First-principles data

Cs2CdPbBr6 in Fm-3m, +2% biaxial strain in the (001) plane | PET-OMat-S (machine-learned potential) | strain energy E<sub>s</sub> 3.923 meV/atom | mean in-plane normal stress in the tension-positive convention 0.760 GPa
ordered Ge<sub>1.5</sub>Si<sub>1.5</sub>N<sub>4</sub> in Pm, +2% (100) biaxial strain | PET-MAD-S 1.6+D3(BJ) (machine-learned potential) | strain energy E<sub>s</sub> 11.19 meV/atom | mean in-plane normal stress in the tension-positive convention 7.830 GPa
W<sub>2</sub>Mo<sub>2</sub>Se<sub>3</sub>STe<sub>4</sub>, atomically thin sheet, under an in-plane biaxial strain of +1% | PBE | strain energy E<sub>s</sub> 2.331 meV/atom | mean in-plane 2D stress (positive = tensile) 1.161 N/m
Si<sub>6</sub>CGe<sub>5</sub> in P3m1, -3% (0001) biaxial strain | PBEsol (remark: doubtful) | strain energy E<sub>s</sub> 22.33 meV/atom
IrPt<sub>2</sub>NiSi<sub>4</sub> in Pm, +1.5% (100) biaxial strain | MACE-MPA-0 (machine-learned potential) | strain energy E<sub>s</sub> 5.969 meV/atom | mean in-plane normal stress in the tension-positive convention 4.359 GPa
PbCdI4 in P3m1, +3.6% biaxial strain in the (0001) plane | revPBE+D3(BJ) | strain energy E<sub>s</sub> 10.34 meV/atom | mean in-plane normal stress in the tension-positive convention 1.184 GPa
In3GaN4 in Pm, -1% biaxial strain in the (001) plane | GFN1-xTB (tight binding) | strain energy E<sub>s</sub> 1.527 meV/atom | mean in-plane normal stress in the tension-positive convention -1.405 GPa
baddeleyite-type TiO<sub>2</sub>, -1% (010) biaxial strain | PET-OMat-S (machine-learned potential) | strain energy E<sub>s</sub> 1.513 meV/atom | mean in-plane normal stress in the tension-positive convention -2.525 GPa
Fe<sub>2</sub>Co<sub>2</sub>PtNi in P4mm, -1.2% (001) biaxial strain | EAM (force field) | strain energy E<sub>s</sub> 1.644 meV/atom | mean in-plane normal stress in the tension-positive convention -1.879 GPa
K2Te3 in Pnma, +0.75% biaxial strain in the (001) plane | PBE | strain energy E<sub>s</sub> 0.357 meV/atom | mean in-plane normal stress in the tension-positive convention 0.180 GPa
ReTaAs3 in Cm, +1% biaxial strain in the (100) plane | SevenNet-l3i5 (machine-learned potential) | strain energy E<sub>s</sub> 2.152 meV/atom | mean in-plane normal stress in the tension-positive convention 1.886 GPa
VMoN2 in P-6m2, +2% biaxial strain in the (0001) plane, other dimensions held | MACE-MPA-0 (machine-learned potential) | strain energy E<sub>s</sub> 16.61 meV/atom | mean in-plane normal stress in the tension-positive convention 13.21 GPa
In2TeS in Fmmm, +3% biaxial strain in the (010) plane | SevenNet-l3i5 (machine-learned potential) | strain energy E<sub>s</sub> 6.367 meV/atom | mean in-plane normal stress in the tension-positive convention 1.058 GPa
wurtzite ZnO in P63mc, +3% uniaxial strain along [0001], other dimensions held | PET-OMAD-S (machine-learned potential) | strain energy E<sub>s</sub> 6.986 meV/atom | uniaxial stress σ (positive in tension) 6.281 GPa
CsRbTeI<sub>6</sub> in F-43m, +3% axial strain in the [001] direction | LDA | strain energy E<sub>s</sub> 1.692 meV/atom | uniaxial stress σ (positive in tension) 0.456 GPa
Ge2Si3 in Cm, -3% biaxial strain in the (010) plane | CHGNet 0.3.0 (machine-learned potential) | strain energy E<sub>s</sub> 9.995 meV/atom | mean in-plane normal stress in the tension-positive convention -2.390 GPa